{"compound": "Ga2AlPAs2", "space_group": "No. 44", "system": "(010) surface, 4.0 Å film", "method": "PET-OMat-S (machine-learned potential)", "surface energy [J/m²]": 0.53}
{"compound": "CsRbSnBr6", "space_group": "No. 216", "method": "LDA", "V/N [A^3/atom]": 31.8}
{"compound": "Ba3Sr2Ca", "space_group": "No. 65", "system": "(100) surface, 13.3 Å film", "method": "HSE06", "remark": "doubtful", "D(E) averaged from about 0.2 eV below to about 0.2 eV above E_F [states/eV per atom]": 1.014}
{"compound": "Ga8P6AsSb", "space_group": "No. 38", "system": "neutral V_P (site 3 of 3), 32-atom cell, from the pure elements", "method": "PBEsol", "defect formation enthalpy ΔH_f [eV]": 3.30}
{"compound": "RhPt3Cu12", "space_group": "No. 123", "system": "Ni_Cu (site 3 of 5), 8.33% Ni", "method": "r2SCAN", "D(E) averaged from about 0.4 eV below to about 0.4 eV above E_F [states/eV per atom]": 0.714}
{"compound": "ScPd9Ag2", "space_group": "No. 123", "system": "neutral Sc_Pd (site 3 of 4), 24-atom cell", "method": "r2SCAN+SOC", "D(E) averaged from about 0.4 eV below to about 0.4 eV above E_F [states/eV per atom]": 0.635}
{"compound": "ScB2C", "space_group": "No. 51", "method": "LDA", "D(E) averaged from about 0.4 eV below to about 0.4 eV above E_F [states/eV per atom]": 0.266}
{"compound": "In6PAs4Sb", "space_group": "P3m1", "system": "neutral In vacancy (site 5 of 6), 36-atom cell, from the pure elements", "method": "LDA", "remark": "doubtful: it includes the strain energy of another functional's geometry", "defect formation enthalpy ΔH_f [eV]": 2.14}
{"compound": "Au4Ga3Sn3", "space_group": "No. 156", "system": "neutral Ga_Au (site 2 of 4), 40-atom cell", "method": "r2SCAN", "average outward relaxation of the first-neighbor shell around the defect [angstrom]": 0.009, "largest displacement of a host atom [angstrom]": 0.196}
{"compound": "Cs4BeAsP", "space_group": "R3m", "method": "r2SCAN", "average electron effective mass [m_e]": 0.35}
{"compound": "Fe8Al2Si", "space_group": "C2/m", "method": "HISS", "D(E) averaged from about 0.4 eV below to about 0.4 eV above E_F [states/eV per atom]": 0.264, "spin polarization near E_F [%]": -17.98, "largest atomic spin magnetic moment [μB]": 2.932}
{"compound": "CaIrP", "space_group": "No. 109", "method": "SevenNet-l3i5 (machine-learned potential)", "remark": "without LO-TO splitting", "highest phonon wavenumber at q = 0 (without LO–TO splitting) [cm⁻¹]": 334}